Computed values

compound; space group; system; experiment; theory; result
SrAlSi; P-6m2, hexagonal; (10-11) surface plane; -; r²SCAN; E_surf 0.74 J m⁻²
Ca10As2S7; P21/c, monoclinic; -; -; r²SCAN; total magnetic moment per atom 0.00 Bohr magnetons per atom
Sc3ZrAlSi2Te; Cmcm; -; -; r2SCAN+rVV10; "ρ 4.46 g cm⁻³; E_hull (compound itself excluded from the hull) 52 meV/atom; E_coh 5.22 eV per atom; DOS at the Fermi level 0.53 per eV per atom"
La2Mn3O9; P-3c1, trigonal; -; -; r²SCAN; incompressibility 199 GPa
ZnMnN2; P3m1; -; -; r²SCAN; "highest magnetic moment on any atom 2.62 μ_B; magnetisation μ0M 0.00 T; energy gain of the FM state over the most stable alternative spin configuration -7 meV per magnetic atom"
CsHf12B27; P-3m1, trigonal; -; -; r²SCAN; ΔHf -0.90 eV per atom
BaMgSi4O10; P4/ncc; -; -; r²SCAN; ΔHf -3.08 eV per atom
Rb7SrCe3GdS12; P2, monoclinic; -; -; HSE06; computed band gap 2.15 eV
CuNbF8; P-1, triclinic; -; -; HSE06; computed band gap 3.84 eV
Co5Ge; Cmme, orthorhombic; (001) surface plane, slab: large; -; r²SCAN; Ead of O using r²SCAN 0.47 eV
Zn2PI; Pna21, orthorhombic; -; -; r2SCAN+rVV10; V/N 25.3 Å³ per atom
Ba3Sr9Bi4Br12; R-3m, rhombohedral; -; -; HSE06; V/N 40.7 Å³ per atom
BaHf15O31; P1, triclinic; -; -; the study of doping limits (r2SCAN, against HSE06's band edges); "n-type doping limit below the conduction band minimum 0.57 eV; p-type Fermi-level pinning energy above the valence-band maximum 3.45 eV"
Ti5Ga2; Imma, orthorhombic; -; -; PBEsol; total magnetic moment per atom 0.00 Bohr magnetons per atom
molybdenum dioxide; Pbcn, orthorhombic; -; "MoO2 (P21/c): cohesive energy 6.03 eV per atom (atomization enthalpy at 298 K, from measured heats, thermochemical cycle); MoO2 (tugarinovite, P21/c): density 6.46 g/cm³"; r²SCAN; "ρ 6.57 g cm⁻³; E_coh 5.83 eV per atom; DOS at the Fermi level 0.276 per eV per atom"
Ba2PdSn; Pmmn, orthorhombic; (001) surface plane, alternative termination; -; r²SCAN; workfunction 1.67 eV
KTi2NbN4; P21/m, monoclinic; -; -; r²SCAN; "G 114 GPa; elastic modulus (E) 284 GPa"
cadmium metaarsenate; P63/mcm, hexagonal; -; -; r2SCAN+rVV10; "G 62 GPa; elastic modulus (E) 164 GPa"
LaCuO2; P63/mmc, hexagonal; -; -; PBEsol; ΔHf -2.31 eV per atom
Ca3YF9; Pm-3m, cubic; -; -; HSE06; computed band gap 7.34 eV
Zn(OH)Cl; Pbca; -; -; r2SCAN+rVV10; computed band gap 4.19 eV
Mo2Co3Si; P63/mmc; -; -; PBEsol; V/N 11.7 Å³ per atom
Ba24HgHf5O36; P-1, triclinic; (110) surface plane; -; r²SCAN; E_surf 0.73 J m⁻²
diopside (calcium magnesium metasilicate); C2/c, monoclinic; -; density 3.29 g/cm³ (diopside, single crystal); r²SCAN; "ρ 3.27 g cm⁻³; E_coh 6.21 eV per atom"
beryllium selenide; P63mc, hexagonal; -; BeSe (F-43m): band gap 4.2 eV; HSE06; computed band gap 3.89 eV
Co2Ni5Ga4Sb4; R-3m; -; -; r²SCAN; incompressibility 138 GPa
HfCo3B2; P6/mmm, hexagonal; -; -; r²SCAN; incompressibility 273 GPa
Al5SbSi2Te4; C2/m, monoclinic; -; -; r2SCAN+D4; ΔHf -0.29 eV per atom
CsTlTe; Pnma, orthorhombic; -; -; r²SCAN; "ρ 5.84 g cm⁻³; E_hull (compound itself excluded from the hull) -51 meV/atom; E_coh 2.54 eV per atom"
Be8BCl3F16; P6/m, hexagonal; -; -; r²SCAN; total magnetic moment per atom 0.00 Bohr magnetons per atom
Ca2Co3O8; P-1, triclinic; -; -; r2SCAN+U; V/N 11.1 Å³ per atom
CoRuSi2; P21; (100) surface; -; learned potential, on a structure that it relaxed and DFT didn't; MLIP adsorption energy of H (MLIP-relaxed structure, no DFT relaxation) -0.28 eV